DFT results

Task: estimate the hybrid DFT (HSE06) result for Cr2MoVN4 (P3m1).
Answer: density of states within about 0.2 eV of the Fermi level 0.327 states/eV per atom

Q: What does DFT (PBEsol) give for Pt3Zn (I4/mmm)?
A: The density of states within about 0.2 eV of the Fermi level is 1.137 states/eV per atom and the mean Fermi velocity is 2.593 10⁵ m/s.

Task: estimate the WC result for WFe3Si2 (P4/mmm) (-0.75% uniaxial strain along [100]).
Answer: density of states within about 0.2 eV of the Fermi level 0.558 states/eV per atom

Task: estimate the WC result for ordered Zr0.5Ti0.5WSi (P4mm).
Answer: density of states within about 0.2 eV of the Fermi level 0.648 states/eV per atom

Q: What does WC give for Sr2AuO4 (I4/mmm)?
A: The density of states within about 0.2 eV of the Fermi level is 0.080 states/eV per atom.

Q: What does DFT (r2SCAN) give for RhNiP (F-43m)?
A: The density of states within about 0.2 eV of the Fermi level is 0.515 states/eV per atom, the mean Fermi velocity is 4.596 10⁵ m/s, the shear modulus (Hill average) is 67.01 GPa, the Young's modulus (Hill average) is 182.6 GPa, the elastic constant C11 is 317.9 GPa and the elastic constant C12 is 172.6 GPa.

Q: What does DFT (r2SCAN) give for TaNbMoP3 (Cm)?
A: The density of states within about 0.2 eV of the Fermi level is 0.372 states/eV per atom, the Drude plasma energy (mean over directions) is 3.518 eV and the resistivity times mean free path, ρλ (mean over directions) is 18.78 10⁻¹⁶ Ω m².

Q: What does hybrid DFT (HSE06) give for Ca3CuAg2 (P4/mmm)?
A: The density of states within about 0.2 eV of the Fermi level is 0.642 states/eV per atom, the shear modulus (Hill average) is 12.69 GPa, the Young's modulus (Hill average) is 33.79 GPa, the elastic constant C11 is 49.52 GPa, the elastic constant C12 is 26.22 GPa and the elastic constant C13 is 26.12 GPa.

Task: estimate the rSCAN result for ordered Sr0.5Ca0.5Br (R-3m).
Answer: density of states within about 0.2 eV of the Fermi level 0.562 states/eV per atom and mean Fermi velocity 3.186 10⁵ m/s

Task: estimate the DFT-LDA result for Cu3AsSe3S (R3m) (under an applied pressure of 1 GPa).
Answer: density of states within about 0.2 eV of the Fermi level 0.362 states/eV per atom

Task: estimate the r2SCAN-L result for PdNiO2 (R-3m) (-1% biaxial strain in the (0001) plane).
Answer: density of states within about 0.2 eV of the Fermi level 0.597 states/eV per atom, mean Fermi velocity 3.023 10⁵ m/s, energy relative to the unstrained cell 2.370 meV/atom and mean in-plane stress, positive in tension -3.201 GPa

Q: What does r2SCAN+rVV10 give for Ti3W (Cmcm)?
A: The density of states within about 0.2 eV of the Fermi level is 1.399 states/eV per atom.

Task: estimate the hybrid DFT (HSE06) result for SrZrPt2Zn2 (P-3m1).
Answer: density of states within about 0.2 eV of the Fermi level 0.632 states/eV per atom

Q: What does hybrid DFT (HSE06) give for MoGe (P213)?
A: The density of states within about 0.2 eV of the Fermi level is 0.521 states/eV per atom.

Task: estimate the DFT-LDA result for quaternary Heusler MnCoNiSn (F-43m).
Answer: density of states within about 0.2 eV of the Fermi level 0.919 states/eV per atom, mean Fermi velocity 3.083 10⁵ m/s, spin polarisation near the Fermi level -42.16 % and largest spin moment on one atom 3.136 μB

Q: What does hybrid DFT (HSE06) give for Hf2MnRh (P4/mmm) (uniaxial strain ∥ [110]: -1.6%)?
A: The density of states within about 0.2 eV of the Fermi level is 0.208 states/eV per atom, the mean Fermi velocity is 4.605 10⁵ m/s, the energy relative to the unstrained cell is 3.297 meV/atom and the uniaxial stress, positive in tension is -3.905 GPa.

Q: What does hybrid DFT (HSE06) give for La3CuAl3Si2 (P-62m)?
A: The density of states within about 0.2 eV of the Fermi level is 0.428 states/eV per atom.

Task: estimate the DFT (r2SCAN) result for Zn2SbTe (Amm2).
Answer: density of states within about 0.2 eV of the Fermi level 0.300 states/eV per atom, mean Fermi velocity 8.917 10⁵ m/s, Drude plasma energy (mean over directions) 5.368 eV and resistivity times mean free path, ρλ (mean over directions) 16.52 10⁻¹⁶ Ω m²

Q: What does WC give for Ta2PtGa3 (R-3m) (constrained to the Ta2PtCu3 lattice)?
A: The density of states within about 0.2 eV of the Fermi level is 0.346 states/eV per atom.

Task: estimate the HSE12s result for PdGe (P213) (at 5 GPa).
Answer: density of states within about 0.2 eV of the Fermi level 0.246 states/eV per atom

Q: What does DFT-LDA give for RuGa2Al6 (P-62m)?
A: The density of states within about 0.2 eV of the Fermi level is 0.276 states/eV per atom.

Task: estimate the AM05 result for TaWMo2P4 (Pmm2).
Answer: density of states within about 0.2 eV of the Fermi level 0.447 states/eV per atom

Task: estimate the BLYP result for AlNiCu2 (Pmm2).
Answer: density of states within about 0.2 eV of the Fermi level 0.401 states/eV per atom and mean Fermi velocity 6.267 10⁵ m/s

Task: estimate the r2SCAN+SOC result for Cu2IrGa (P4/mmm).
Answer: density of states within about 0.2 eV of the Fermi level 0.272 states/eV per atom and mean Fermi velocity 6.146 10⁵ m/s

Task: estimate the hybrid DFT (HSE06) result for NbF4 (I4/mmm).
Answer: density of states within about 0.2 eV of the Fermi level 0.261 states/eV per atom

Q: What does DFT (r2SCAN) give for BaCa2LaNi (P4/mmm)?
A: The density of states within about 0.2 eV of the Fermi level is 0.859 states/eV per atom, the Drude plasma energy (mean over directions) is 2.259 eV, the Drude plasma energy (in the basal plane) is 2.034 eV, the Drude plasma energy (along c) is 2.652 eV, the resistivity times mean free path, ρλ (mean over directions) is 32.80 10⁻¹⁶ Ω m² and the resistivity times mean free path, ρλ (in the basal plane) is 40.57 10⁻¹⁶ Ω m².

Q: What does LDA (VWN) give for Pd2AuIn (P4/mmm)?
A: The density of states within about 0.2 eV of the Fermi level is 0.173 states/eV per atom and the mean Fermi velocity is 6.271 10⁵ m/s.

Task: estimate the hybrid DFT (HSE06) result for Y2Ni4SnSi3 (Amm2).
Answer: density of states within about 0.2 eV of the Fermi level 0.412 states/eV per atom

Q: What does hybrid DFT (HSE06) give for Y3As2Bi (P-3m1)?
A: The density of states within about 0.2 eV of the Fermi level is 0.137 states/eV per atom, the shear modulus (Hill average) is 47.86 GPa, the Young's modulus (Hill average) is 117.9 GPa, the elastic constant C11 is 131.2 GPa, the elastic constant C12 is 36.65 GPa and the elastic constant C13 is 49.58 GPa.

Task: estimate the BEEF-vdW result for TiWSi4 (F222).
Answer: density of states within about 0.2 eV of the Fermi level 0.329 states/eV per atom

Q: What does hybrid DFT (HSE06) give for AuCu I (uniaxial strain ∥ [100]: -1%)?
A: The density of states within about 0.2 eV of the Fermi level is 0.188 states/eV per atom, the mean Fermi velocity is 13.41 10⁵ m/s, the energy relative to the unstrained cell is 0.820 meV/atom and the uniaxial stress, positive in tension is -1.991 GPa.

Q: What does SCAN give for ZrRuRhGa (F-43m) (+1.12% shear strain between [110] and [001])?
A: The density of states within about 0.2 eV of the Fermi level is 0.082 states/eV per atom.